When BiPdSbO6 (P312) is calculated with strained cells' levels (r²SCAN, without spin-orbit coupling), the electron deformation potential is 3.3 eV. We ran strained cells' levels (r²SCAN, without spin-orbit coupling) on ordered Hg0.25Cd0.75S (P-43m) and found that its electron deformation potential is 4.2 eV. We ran strained cells' levels (r²SCAN, without spin-orbit coupling) on RuAsTe (P21/c) and found that its electron deformation potential is 3.6 eV. When Ga4SnSb2Te (I-4) (temperature: 600, bands: hse06, carriers: electrons, doping: 19) is calculated with strained cells' levels (r²SCAN, without spin-orbit coupling), the electron deformation potential is 5.2 eV. We ran strained cells' levels (r²SCAN, without spin-orbit coupling) on ZnAl2GeN4 (I-42m) and found that its electron deformation potential is 6.0 eV. We ran strained cells' levels (r²SCAN, without spin-orbit coupling) on ZnBe3Te4 (P-43m) and found that its electron deformation potential is 0.6 eV. We ran strained cells' levels (r²SCAN, without spin-orbit coupling) on Cd3Se2S (Cmc21) and found that its electron deformation potential is 4.2 eV. When Mg2InSbN4 (Pmn21) is calculated with strained cells' levels (r²SCAN, without spin-orbit coupling), the electron deformation potential is 2.4 eV. We ran strained cells' levels (r²SCAN, without spin-orbit coupling) on chalcopyrite LiInTe2 and found that its electron deformation potential is 2.7 eV. When chalcopyrite CdSnP2 is calculated with strained cells' levels (r²SCAN, without spin-orbit coupling), the electron deformation potential is 6.1 eV. We ran strained cells' levels (r²SCAN, without spin-orbit coupling) on NaGaO2 (Pna21) and found that its electron deformation potential is 2.1 eV. We ran strained cells' levels (r²SCAN, without spin-orbit coupling) on stannite Cu2ZnSiTe4 (I-42m) and found that its electron deformation potential is 4.1 eV. When Cu2CdSiTe2Se2 (Fmm2) is calculated with strained cells' levels (r²SCAN, without spin-orbit coupling), the electron deformation potential is 4.5 eV. We ran strained cells' levels (r²SCAN, without spin-orbit coupling) on ordered Ga0.5Al0.5Sb (I-42d) (temperature: 900, bands: hse06, carriers: electrons, doping: 19) and found that its electron deformation potential is 3.2 eV. We ran strained cells' levels (r²SCAN, without spin-orbit coupling) on ordered MoTe1.5Se0.5 (P3m1) and found that its electron deformation potential is 1.7 eV. We ran strained cells' levels (r²SCAN, without spin-orbit coupling) on Zn3TeS2 (Fdd2) and found that its electron deformation potential is 6.4 eV. When YBi3Te6 (R3m) is calculated with strained cells' levels (r²SCAN, without spin-orbit coupling), the electron deformation potential is 3.3 eV. We ran strained cells' levels (r²SCAN, without spin-orbit coupling) on CaHfN2 (R-3m) and found that its electron deformation potential is 5.0 eV. We ran strained cells' levels (r²SCAN, without spin-orbit coupling) on ordered Mg0.75Zn0.25S (Pmn21) (temperature: 900, bands: hse06, carriers: electrons, doping: 19) and found that its electron deformation potential is 3.8 eV. When ordered CdSnAs0.5P1.5 (C2) is calculated with strained cells' levels (r²SCAN, without spin-orbit coupling), the electron deformation potential is 5.9 eV. When Be2SnSiAs4 (I-4) is calculated with strained cells' levels (r²SCAN, without spin-orbit coupling), the electron deformation potential is 0.6 eV. When KCaBiCl6 (P21) (temperature: 900, bands: hse06, carriers: electrons, doping: 19) is calculated with strained cells' levels (r²SCAN, without spin-orbit coupling), the electron deformation potential is 1.5 eV. We ran strained cells' levels (r²SCAN, without spin-orbit coupling) on Ca2ZnP2 (Cmc21) and found that its electron deformation potential is 3.6 eV. We ran strained cells' levels (r²SCAN, without spin-orbit coupling) on Cu2WO4 (P-1) and found that its electron deformation potential is 1.4 eV. When Cu2HgSiSe2S2 (C2) is calculated with strained cells' levels (r²SCAN, without spin-orbit coupling), the electron deformation potential is 5.4 eV. When ordered ZnTe0.5S0.5 (I-42d) (temperature: 300, bands: hse06, carriers: electrons, doping: 19) is calculated with strained cells' levels (r²SCAN, without spin-orbit coupling), the electron deformation potential is 6.7 eV. We ran strained cells' levels (r²SCAN, without spin-orbit coupling) on LiBC4N4 (P-43m) and found that its electron deformation potential is 1.3 eV. We ran strained cells' levels (r²SCAN, without spin-orbit coupling) on Ga2GeSe (I-42d) and found that its electron deformation potential is 7.5 eV. When ordered CdSe0.2S0.8 (R3m) is calculated with strained cells' levels (r²SCAN, without spin-orbit coupling), the electron deformation potential is 4.0 eV. When Tl2Cu2SnS4 (Ibam) is calculated with strained cells' levels (r²SCAN, without spin-orbit coupling), the electron deformation potential is 1.7 eV. We ran strained cells' levels (r²SCAN, without spin-orbit coupling) on Cd3Te2S (Cc) (temperature: 600, bands: hse06, carriers: electrons, doping: 19) and found that its electron deformation potential is 4.5 eV. When La2ZnO4 (Pnma) is calculated with strained cells' levels (r²SCAN, without spin-orbit coupling), the electron deformation potential is 1.6 eV.